optB88-vdW predicts that ordered LiAlSe0.5S1.5 (space group No. 1) (P1 order with 58% unlike pairs) has an average electron effective mass of 0.31 m0.
DFT-r2SCAN predicts that Ca2HfTiO6 (space group I4/m) (remark: doubtful) has an average electron effective mass of 1.06 m0.
In experiments on unstrained ZnSe (zincblende, F-43m), the electron mass is 0.14 m_e. DFT-r2SCAN predicts that ZnSe (space group No. 136) (-1.5% biaxial strain in the (100) plane) has an average electron effective mass of 0.14 m0.
DFT-HSE06 gives Zn3ScInSe6 (space group R3) an average electron effective mass of 0.21 m0.
DFT-r2SCAN gives Cs4MgCdSn2 (space group Cm) an average electron effective mass of 0.49 m0.
PBEsol+D3(BJ) gives C4H10F4GeS2 (space group No. 14) (at 3 GPa) (remark: doubtful) an average electron effective mass of 3.20 m0.
DFT-PBEsol gives In3Ga2AlP6 (space group Pm) (+6.75% shear strain between [010] and [100]) (remark: doubtful) an average electron effective mass of 0.09 m0.
DFT-r2SCAN predicts that ordered Ag2CdSi0.5Ge0.5S4 (space group No. 6) has an average electron effective mass of 0.20 m0.
vdW-DF3-opt2 gives MgIn2S4 (space group R-3m) an average electron effective mass of 0.16 m0.
optB86b-vdW gives C20H28Br2O4 (space group No. 14) (at 2 GPa) (remark: doubtful) an average electron effective mass of 8.09 m0.
DFT-PBEsol gives InGa6P3As4 (space group No. 160) (+3% biaxial strain in the (0001) plane) an average electron effective mass of 0.05 m0.
r2SCAN+D3(BJ) predicts that C7H11NO4 (space group No. 4) (at 4 GPa) (remark: doubtful: two programs disagree under rVV10) has an average electron effective mass of 3.93 m0.
DFT-PBEsol predicts that a two-dimensional structure of CdI2 has an average electron effective mass of 0.45 m0.
PBEsol+D3 predicts that C4H8Cl2N8Zn (space group No. 14) (at 6 GPa) has an average electron effective mass of 1.87 m0.
DFT-HSE06 gives HoSb2O4Cl (space group P4/mmm) an average electron effective mass of 0.28 m0.
DFT (LDA) predicts that Rb2Ag2ZrSe4 (space group No. 21) has an average electron effective mass of 0.31 m0.
mBEEF gives Cs2AlH5 (space group No. 123) an average electron effective mass of 0.67 m0.
rev-vdW-DF2 predicts that W3MoS8 (space group Imm2) (at 4 GPa) (remark: doubtful) has an average electron effective mass of 0.50 m0.
DFT-PBEsol gives ordered In0.5Al0.5P (space group No. 115) an average electron effective mass of 0.34 m0.
DFT-r2SCAN gives chalcostibite CuSbS2 (at 1.5 GPa) an average electron effective mass of 0.75 m0.
In the lab, SiO2 (amorphous) shows an electron mass of 0.5 m_e (film, tunnelling effective mass, thermally grown thin oxide, Fowler-Nordheim tunnelling). DFT-r2SCAN gives SiO2 (space group No. 14) (-2.25% biaxial strain in the (100) plane) an average electron effective mass of 0.56 m0.
DFT-HSE06 gives NaIF (space group No. 139) an average electron effective mass of 0.59 m0.
rev-vdW-DF2 predicts that ordered AlI0.5Br0.5 (space group No. 12) has an average electron effective mass of 0.51 m0.
DFT-r2SCAN gives C5H5Cl3Ti (space group No. 11) (at 1.5 GPa) (remark: doubtful: the cell may not be fully relaxed) an average electron effective mass of 4.12 m0.